Calculated properties

Crystal; Symmetry; Case; Theory; Remark; Result
gaseous MoHCl⁻; -; anion of: chlorohydridomolybdenum; ωB97M-V//ωB97X-D3(BJ); -; ground-state spin multiplicity 6
an O vacancy in amorphous Ga-Zn oxide (Ga:Zn = 1:1); -; 162-atom sample no. 2; r²SCAN + transition-state theory; "a learned potential made the glass; not checked against measurements; corrected for the glass's own relaxation"; "log10 of the defect's diffusivity in cm²/s (at 100 °C, Fermi level at the conduction band minimum, with trapping at charge 0) -24.5; log10 of the defect's diffusivity in cm²/s (at 200 °C, Fermi level at the conduction band minimum, with trapping at charge 0) -19.7; log10 of the defect's diffusivity in cm²/s (at 300 °C, Fermi level at the conduction band minimum, with trapping at charge 0) -16.7; log10 of the defect's diffusivity in cm²/s (at 400 °C, Fermi level at the conduction band minimum, with trapping at charge 0) -14.6"
beta-Si3N4; P63/m; interstitial Ag, in its lowest form at each charge; HSE06; "the supercell may bias an open shell's anisotropy; not checked against measurements"; "transition level above the valence band top at a hydrostatic volume change of -1.5% (0/-1) 4.682 eV; transition level above the valence band top at a hydrostatic volume change of +1.5% (0/-1) 4.676 eV; transition level above the valence band top at -2% biaxial strain in the (001) plane (0/-1) 4.581 eV; transition level above the valence band top at +2% biaxial strain in the (001) plane (0/-1) 4.745 eV; transition level above the valence band top at -1% strain under uniaxial stress along [100] in the most favourable orientation (0/-1) 4.622 eV; transition level above the valence band top at +1% strain under uniaxial stress along [100] in the most favourable orientation (0/-1) 4.614 eV"
(01-12) twin boundary in corundum Al2O3; -; -; r2SCAN; from thin grains and few k-points, so it can be tenths of an eV off; "highest occupied level relative to the bulk valence band maximum 0.05 eV; lowest empty level relative to the bulk conduction band minimum -0.25 eV"